DFT results

| Formula | System | Method | Remark | Ta 4f7/2 BE (vs. E_F, one-point calibration to experiment) [eV] | Binding energy offset of the tantalum 4f7/2 photoemission peak from the substrate's own peak [eV] |
|---|---|---|---|---|---|
| pristine tantalum (110) substrate | surface Ta atom (bonded to 10 Ta, and to 2 Si of the adsorbate; level with the adsorbate-free surface's top heavy atom) beside the adsorbed product of the step Si2H6 → SiH3* + SiH3*, surface coverage 0.81 nm⁻² | PBEsol ΔSCF on r²SCAN+rVV10 geometries | its lab check passed, but had no case like this; the product may have lower forms | 21.61 | 0.05 |